DFT results

Hf2ZrIrAu2Al3 (Amm2), neutral Zr vacancy, 36-atom cell, from the pure elements by r2SCAN → formation enthalpy 3.71 eV
SnMgO2 (Aem2, orthorhombic), point defect v_Mg[0], 32-atom simulation cell, with respect to the elemental phases by rVV10 → formation enthalpy 4.54 eV
ZnCaSi (P63/mmc, hexagonal), point defect v_Ca[0], 54-atom simulation cell, with respect to the elemental phases by HSE06 (remark: doubtful: it includes the strain energy of another functional's geometry) → formation enthalpy 3.24 eV
CoRb2I4 (P21/m, monoclinic), point defect v_I[0] (site 1 of 3), 28-atom simulation cell, with respect to the elemental phases by r2SCAN → formation enthalpy 2.38 eV
Ba2CuGa7 (P4mm), neutral Ba vacancy (next to 4 Cu and 12 Ga), 30-atom cell, from the pure elements by PBEsol → formation enthalpy 3.46 eV
Rb2MgCdF6 (Fm-3m), neutral F vacancy, 30-atom cell, from the pure elements by r2SCAN → formation enthalpy 5.76 eV
Al7Ag4Ca3 (P-1, triclinic), point defect v_Ag[0] (6-fold site), 28-atom simulation cell, with respect to the elemental phases by PBEsol → formation enthalpy 1.20 eV
Ga3Ti7Hf3Sb3 (P-62m, hexagonal), point defect Ga_Sb[0], 32-atom simulation cell, with respect to the elemental phases by rev-vdW-DF2 (remark: doubtful: it includes the strain energy of another functional's geometry) → formation enthalpy 0.14 eV
AgPdSc2 (Fm-3m, cubic), point defect v_Pd[0], 32-atom simulation cell, with respect to the elemental phases by PBEsol → formation enthalpy 2.56 eV
ordered Ga0.375Al0.625As (Pm, monoclinic), point defect v_As[0] (site 8 of 8), 32-atom simulation cell, with respect to the elemental phases by r2SCAN → formation enthalpy 4.07 eV
Al2InSc3N6 (P2/m, monoclinic), point defect Al_Sc[0] (site 1 of 2), 24-atom simulation cell, with respect to the elemental phases by PET-OMat-S (machine-learned potential) → formation enthalpy 1.49 eV
Si4Ge3Sn (Amm2), neutral Si vacancy (next to 4 Si), 32-atom cell, from the pure elements by HSE06 (remark: doubtful: it includes the strain energy of another functional's geometry) → formation enthalpy 1.93 eV